Computed values

PBEsol on r2SCAN geometries gives amorphous TiSi₂O₆ with one added Ru atom (charge +2, Fermi level at mid-gap, mean over cells' lowest sites) (remark: not checked against measurements; a learned potential made the glass) a solution energy relative to bulk Ru of 2.72 eV and an incorporation energy relative to an isolated Ru atom of -5.04 eV.

optB86b-vdW on r2SCAN geometries gives a substitutional iridium impurity at the boron site (Ir_B) in hexagonal TiB₂ [P6/mmm] (remark: not checked against measurements; may not be converged with the cell's size) an Ir impurity formation energy, referenced to bulk Ir and bulk B of 6.36 eV.

PBEsol on r2SCAN geometries gives Fe on C's site in TaC [Fm-3m] (remark: not checked against measurements) a defect formation energy of dissolved Fe, carbon chemical potential from diamond, Fe from its bulk of 3.70 eV.

r2SCAN+rVV10 on r2SCAN geometries gives an additional germanium atom in an a-C:H matrix with 36 atomic percent hydrogen (charge 0, mean over cells' lowest sites) (remark: not checked against measurements; the glass is a bond-switching model; the glass settled further in some cells) a solution energy relative to bulk Ge of 1.79 eV and an incorporation energy relative to an isolated Ge atom of -2.27 eV.

optB86b-vdW on r2SCAN geometries predicts that Ga on N's site in NbN [P-6m2] (remark: not checked against measurements) has a heat of solution of gallium (references: bulk Ga, N₂) of 7.71 eV.

PBEsol on r2SCAN geometries gives amorphous LaAlO₃ with one added Ni atom (charge -1, Fermi level at mid-gap, mean over cells' lowest sites) (remark: not checked against measurements; a learned potential made the glass; charge or spin leaves the guest in some cells) a solution energy relative to bulk Ni of 3.33 eV and an incorporation energy relative to an isolated Ni atom of -2.13 eV.

PBEsol on rescaled r2SCAN geometries gives the V_W–Cl complex in trigonal W₂C [P3̄1m] (Cl next to 3 W and 5 C, host C displaced off the lattice sites, including the vacancy's formation, Cl taken from Cl2 gas, removed W referred to the pure element) (remark: not checked against measurements) a solution energy without ZPE correction of 3.08 eV and a zero-point-corrected dissolution energy (zero-point term from r²SCAN) of 3.12 eV.

r2SCAN+rVV10 on r2SCAN geometries gives an added Au atom in a-SiN:H (H content 20 at.%) (charge 0, mean over cells' lowest sites) (remark: not checked against measurements; the glass is a bond-switching model; the guest binds to a flaw of the glass in some cells) a solution energy relative to bulk Au of 2.01 eV and an incorporation energy relative to an isolated Au atom of -1.81 eV.

r2SCAN+rVV10 predicts that one triplet O2 molecule in vitreous ZrSiO₄ (at one cell's lowest site, centred 2.66 Å from the nearest atom of the undisturbed glass, closest contact O to O 2.78 Å) (remark: not checked against measurements; a learned potential made the glass; bonds of the glass change; the search can miss sites where the gas takes an electron or reacts) has a binding energy of the dissolved species in the host (free gas as zero, negative if bound) of -0.21 eV and a ZPE correction to E_sol of 0.03 eV.

PBEsol on r2SCAN geometries predicts that a substitutional beryllium impurity at the platinum site (Be_Pt) in cubic PtAl₂ [Fm3̄m] (remark: not checked against measurements) has a Be impurity formation energy, referenced to bulk Be and bulk Pt of 2.71 eV.

r2SCAN predicts that Rh on C's site in TiC [Fm-3m] (remark: not checked against measurements) has a defect formation energy of dissolved Rh, carbon chemical potential from diamond, Rh from its bulk of 5.08 eV.

r2SCAN predicts that amorphous W₂C with one added B atom (relaxed from the largest voids, mean over sites) (remark: not checked against measurements; a learned potential made the glass; the glass settled further at some sites) has a solution energy relative to bulk B of -0.17 eV.

optB86b-vdW on r2SCAN geometries gives a substitutional cadmium impurity at the tungsten site (Cd_W) in tetragonal WSi₂ [I4/mmm] (rich limits set by the pure elements or spontaneous vacancies, ignoring other compounds) (remark: not checked against measurements; may not be converged with the cell's size) a solution energy of Cd under W-rich conditions, relative to bulk Cd of 4.56 eV and a solution energy of Cd under Si-rich conditions, relative to bulk Cd of 3.64 eV.

r2SCAN+rVV10 on rescaled r2SCAN geometries gives the B–vacancy complex in hexagonal Hf [P6₃/mmc] (B next to 6 Hf, including the vacancy's formation, B taken from B2H6 with release of H2) (remark: not checked against measurements; a site further from the vacancy may bind it more) a solution energy without ZPE correction of 2.11 eV and a zero-point-corrected dissolution energy (zero-point term from r²SCAN) of 1.78 eV.

RPBE on r2SCAN geometries predicts that Y on Si's site in TiSi [Pnma] (rich limits set by the pure elements or spontaneous vacancies, ignoring other compounds) (remark: not checked against measurements) has a solution energy of Y under Ti-rich conditions, relative to bulk Y of 3.02 eV and a solution energy of Y under Si-rich conditions, relative to bulk Y of 4.50 eV.

RPBE on rescaled r2SCAN geometries gives the V_Ta–Ar complex in hexagonal TaN [P6̄2m] (the lowest of the inequivalent Ta sites, Ar next to 3 N and 1 Ta, including the vacancy's formation, Ar taken from Ar gas, removed Ta referred to the pure element) (remark: not checked against measurements) a solution energy without ZPE correction of 8.92 eV and a zero-point-corrected dissolution energy (zero-point term from r²SCAN) of 8.98 eV.